Computed values

Compound & Case & Method & Remark & log10 of the rate constant for desorption in s⁻¹ at 200 °C & log10 of the rate constant for desorption in s⁻¹ at 300 °C & log10 of the rate constant for desorption in s⁻¹ at 400 °C \\
\hline
AlBr/Mo(110) adsorption system & - & detailed balance with unit sticking on RPBE//rev-vdW-DF2 & the same calculation in rev-vdW-DF2 missed its lab check on binding energies; some starts fell apart, so it may be short-lived & -9.1 & -4.8 & -1.8 \\
Ru(chd)(CO)3 adsorbed on Ru(10-11) & chd: 1,3-cyclohexadiene & detailed balance with unit sticking on RPBE//rev-vdW-DF2 & the same calculation in rev-vdW-DF2 missed its lab check on binding energies; some starts fell apart, so it may be short-lived & 2.3 & 5.3 & 7.5 \\
surface-bound HCHO on silicon-terminated tetragonal MoSi$_2$(112) & - & detailed balance with unit sticking on rev-vdW-DF2 & this method missed its lab check on binding energies & -0.7 & 2.4 & 4.6 \\